Computed values

Crystal  Case  Method  Remark  Result
missing oxygen atom in amorphous In-Zn oxide with an In-to-Zn atomic ratio of 1:2  independent structural model 3 with 156 atoms  HSE06 hybrid DFT  a learned potential made the glass; not checked against measurements  migration energy for long-range transport measured from the global-minimum site, charge state +2 1.36 eV
interstitial hydrogen in amorphous indium gallium zinc oxide (In:Ga:Zn = 3:1:1)  independent structural model 8 with 168 atoms  DD-PBE0  a learned potential made the glass; the activation energy is too high, to judge by measurements  migration energy for long-range transport measured from the global-minimum site, charge state +1 1.59 eV
missing oxygen atom in amorphous In-Zn oxide with an In-to-Zn atomic ratio of 5:1  independent structural model 7 with 174 atoms  HSE06 hybrid DFT  a learned potential made the glass; not checked against measurements; the highest saddle's energy is only estimated; corrected for the glass's own relaxation  migration energy for long-range transport measured from the global-minimum site, charge state +2 0.84 eV
hydrogen interstitial in a-In<sub>2</sub>O<sub>3</sub>  independent structural model 5 with 180 atoms  DD-PBE0  a learned potential made the glass; the activation energy is too high, to judge by measurements  migration energy for long-range transport measured from the global-minimum site, charge state +1 1.39 eV
O vacancy in a-Ga<sub>2</sub>O<sub>3</sub>  independent structural model 4 with 180 atoms  HISS  a learned potential made the glass; not checked against measurements; corrected for the glass's own relaxation; a lower path may be missing  migration energy for long-range transport measured from the global-minimum site, charge state +2 1.85 eV
O vacancy in amorphous In–Ga–Zn–O with a cation ratio In:Ga:Zn of 1:1:2  independent structural model 3 with 162 atoms  HSE06 (relaxed in HSE06)  a learned potential made the glass; not checked against measurements  migration energy for long-range transport measured from the global-minimum site, charge state +2 1.63 eV
interstitial hydrogen in amorphous indium gallium zinc oxide (In:Ga:Zn = 1:3:2)  independent structural model 7 with 168 atoms  HISS  a learned potential made the glass; the activation energy is too high, to judge by measurements  migration energy for long-range transport measured from the global-minimum site, charge state +1 1.29 eV
O vacancy in amorphous In–Ga–Zn–O with a cation ratio In:Ga:Zn of 4:2:3  independent structural model 1 with 168 atoms  r2SCAN meta-GGA  a learned potential made the glass; not checked against measurements  migration energy for long-range transport measured from the global-minimum site, charge state +2 1.45 eV
missing oxygen atom in amorphous Ga-Zn oxide with an Ga-to-Zn atomic ratio of 1:1  independent structural model 2 with 162 atoms  HSE06 hybrid DFT  a learned potential made the glass; not checked against measurements; corrected for the glass's own relaxation  migration energy for long-range transport measured from the global-minimum site, charge state +2 1.82 eV
interstitial H in a-InGaZnO<sub>4</sub> at a reduced density of 4.75 g/cm³  independent structural model 4 with 168 atoms  r2SCAN meta-GGA  a learned potential made the glass; the activation energy is too high, to judge by measurements  migration energy for long-range transport measured from the global-minimum site, charge state +1 1.47 eV
missing oxygen atom in amorphous In-Ga oxide with an In-to-Ga atomic ratio of 3:1  independent structural model 3 with 180 atoms  HSE06 hybrid DFT  a learned potential made the glass; not checked against measurements  migration energy for long-range transport measured from the global-minimum site, charge state +2 1.33 eV
H interstitial in amorphous In-Zn-O (In:Zn = 2:1)  independent structural model 8 with 168 atoms  HISS  a learned potential made the glass; the activation energy is too high, to judge by measurements; the highest saddle's energy is only estimated; corrected for the glass's own relaxation  migration energy for long-range transport measured from the global-minimum site, charge state +1 1.45 eV
an O vacancy in amorphous In-Zn oxide (In:Zn = 1:5)  150-atom sample no. 4  HSE06 (relaxed in HSE06)  a learned potential made the glass; not checked against measurements; the highest saddle's energy is only estimated  migration energy for long-range transport measured from the global-minimum site, charge state +2 1.21 eV
O vacancy in amorphous In–Ga–Zn–O with a cation ratio In:Ga:Zn of 3:2:1  independent structural model 4 with 174 atoms  DD-PBE0  a learned potential made the glass; not checked against measurements; corrected for the glass's own relaxation; a lower path may be missing  migration energy for long-range transport measured from the global-minimum site, charge state +2 1.63 eV
interstitial hydrogen in amorphous indium gallium zinc oxide (In:Ga:Zn = 10:1:1)  independent structural model 2 with 177 atoms  HSE06 (relaxed in HSE06)  a learned potential made the glass; the activation energy is too high, to judge by measurements  migration energy for long-range transport measured from the global-minimum site, charge state +1 1.71 eV
interstitial H in amorphous Ga-Zn oxide (Ga:Zn = 1:5)  150-atom sample no. 5  HISS  a learned potential made the glass; the activation energy is too high, to judge by measurements  migration energy for long-range transport measured from the global-minimum site, charge state +1 1.38 eV
interstitial hydrogen in amorphous indium gallium zinc oxide (In:Ga:Zn = 1:2:1)  independent structural model 5 with 171 atoms  DD-PBE0  a learned potential made the glass; the activation energy is too high, to judge by measurements; the highest saddle's energy is only estimated  migration energy for long-range transport measured from the global-minimum site, charge state +1 1.18 eV
interstitial H in amorphous In-Ga-Zn oxide (In:Ga:Zn = 2:2:1)  168-atom sample no. 2  DD-PBE0  a learned potential made the glass; the activation energy is too high, to judge by measurements  migration energy for long-range transport measured from the global-minimum site, charge state +1 1.63 eV
missing oxygen atom in amorphous Ga-Zn oxide with an Ga-to-Zn atomic ratio of 2:1  independent structural model 7 with 168 atoms  HISS  a learned potential made the glass; not checked against measurements; the highest saddle's energy is only estimated; corrected for the glass's own relaxation  migration energy for long-range transport measured from the global-minimum site, charge state +2 2.20 eV
missing oxygen atom in amorphous In-Ga oxide with an In-to-Ga atomic ratio of 2:1  mean over samples  r2SCAN meta-GGA  a learned potential made the glass; not checked against measurements  migration energy for long-range transport measured from the global-minimum site, charge state +2 1.26 eV
interstitial H in amorphous In-Zn oxide (In:Zn = 1:1)  162-atom sample no. 7  HSE06 hybrid DFT  a learned potential made the glass; the activation energy is too high, to judge by measurements  migration energy for long-range transport measured from the global-minimum site, charge state +1 1.18 eV
interstitial H in amorphous Ga-Zn oxide (Ga:Zn = 5:1)  174-atom sample no. 5  r2SCAN meta-GGA  a learned potential made the glass; the activation energy is too high, to judge by measurements  migration energy for long-range transport measured from the global-minimum site, charge state +1 1.17 eV
interstitial H in amorphous In-Ga oxide (In:Ga = 1:2)  180-atom sample no. 2  HSE06 (relaxed in HSE06)  a learned potential made the glass; the activation energy is too high, to judge by measurements  migration energy for long-range transport measured from the global-minimum site, charge state +1 1.34 eV
interstitial hydrogen in amorphous indium gallium zinc oxide (In:Ga:Zn = 3:1:2)  independent structural model 2 with 168 atoms  HSE06 hybrid DFT  a learned potential made the glass; the activation energy is too high, to judge by measurements; the highest saddle's energy is only estimated  migration energy for long-range transport measured from the global-minimum site, charge state +1 1.51 eV
an O vacancy in amorphous In-Zn oxide (In:Zn = 1:3)  153-atom sample no. 7  HISS  a learned potential made the glass; not checked against measurements; corrected for the glass's own relaxation  migration energy for long-range transport measured from the global-minimum site, charge state +2 1.48 eV
interstitial hydrogen in amorphous indium gallium zinc oxide (In:Ga:Zn = 2:1:1)  independent structural model 5 with 171 atoms  HSE06 (relaxed in HSE06)  a learned potential made the glass; the activation energy is too high, to judge by measurements  migration energy for long-range transport measured from the global-minimum site, charge state +1 1.66 eV
O vacancy in amorphous In–Ga–Zn–O with a cation ratio In:Ga:Zn of 1:4:1  independent structural model 3 with 174 atoms  DD-PBE0  a learned potential made the glass; not checked against measurements  migration energy for long-range transport measured from the global-minimum site, charge state +2 1.49 eV
missing oxygen atom in amorphous In-Ga oxide with an In-to-Ga atomic ratio of 1:5  independent structural model 4 with 180 atoms  HISS  a learned potential made the glass; not checked against measurements; corrected for the glass's own relaxation  migration energy for long-range transport measured from the global-minimum site, charge state +2 1.51 eV
interstitial hydrogen in amorphous indium gallium zinc oxide (In:Ga:Zn = 1:3:6)  independent structural model 6 with 154 atoms  r2SCAN meta-GGA  a learned potential made the glass; the activation energy is too high, to judge by measurements  migration energy for long-range transport measured from the global-minimum site, charge state +1 1.03 eV
interstitial H in amorphous In-Ga oxide (In:Ga = 1:1)  180-atom sample no. 7  HISS  a learned potential made the glass; the activation energy is too high, to judge by measurements  migration energy for long-range transport measured from the global-minimum site, charge state +1 1.90 eV
interstitial H in amorphous In-Ga-Zn oxide (In:Ga:Zn = 2:3:1)  174-atom sample no. 5  r2SCAN meta-GGA  a learned potential made the glass; the activation energy is too high, to judge by measurements  migration energy for long-range transport measured from the global-minimum site, charge state +1 1.61 eV
interstitial hydrogen in amorphous indium gallium zinc oxide (In:Ga:Zn = 4:1:1)  independent structural model 3 with 174 atoms  HISS  a learned potential made the glass; the activation energy is too high, to judge by measurements  migration energy for long-range transport measured from the global-minimum site, charge state +1 1.47 eV